Computed values

Formula, Space group, Functional, Elastic Debye temperature [K]
Sr4BiMoH4, "Cmmm, No. 65", MACE-MPA-0 (machine-learned potential), 216.9
HfZn2Sb, I-4m2, DFT (PBEsol), 319.6
Rh5Sn, "Cmmm, No. 65", DFT (PBEsol), 407.7
CuGeSiP3, "Cm, No. 8", DFT (PBEsol), 468.1
BeZn2S2Se, "I-4m2, No. 119", SOGGA, 373.8
SrCoIn2, "Cmcm, No. 63", PET-OMat-S (machine-learned potential), 218.0
CsMg4PAs2, "P4/mmm, No. 123", vdW-DF3-opt1, 291.8
Hg3STeSe, "Cc, No. 9", BEEF-vdW, 132.5
In2Ga2SbAs3, "P3m1, No. 156", DFT (PBEsol), 254.6
Zn7Se5Te2, "R3m, No. 160", DFT (PBEsol), 256.4
CsMgBeBr5, P1, DFT (PBEsol), 111.8
Mg4SnSiO8, P3m1, DFT (PBEsol), 469.5
Cs3AuI2, I4/mmm, hybrid DFT (HSE06), 86.59
Hf2GaP, "Cmcm, No. 63", DFT (PBEsol), 307.2
Ta2HfMoP4, Pmm2, DFT (PBEsol), 458.6
WS2O, "P6/mmm, No. 191", DFT (PBEsol), 424.9
ScGaN2, "Cmmm, No. 65", DFT (PBEsol), 730.9
Ga3BP4, "Pmm2, No. 25", GFN1-xTB (tight binding), 428.1
Ba2SnF8, "C2/m, No. 12", PET-MAD-S 1.6 (machine-learned potential), 222.6
BaC2, "C2/c, No. 15", DFT (PBEsol), 171.5
ZrAuCuZn, "F-43m, No. 216", DFT (PBEsol), 206.7
TlHF2, R-3m, DFT (PBEsol), 102.4
Ba2SrZn, "P4mm, No. 99", hybrid DFT (HSE06), 140.2
Co3Pt3Ni2, Fmmm, EAM (force field), 285.3
MgPtPd2, "P4/mmm, No. 123", hybrid DFT (HSE06), 278.6
AuAg, "Pmmn, No. 59", DFT (r2SCAN), 180.8
Ag2MgHgF6, "R-3, No. 148", DFT (PBEsol), 188.4
Cd3HgS3Se, "R3m, No. 160", DFT (PBEsol), 192.8
GaAl3P3Sb, "Pmm2, No. 25", GFN1-xTB (tight binding), 323.9
CuNb5, "Cmmm, No. 65", DFT (PBEsol), 310.4
MgPtIn, "F-43m, No. 216", SOGGA, 202.2
NaMg4Sb3, "R-3m, No. 166", DFT (PBEsol), 252.7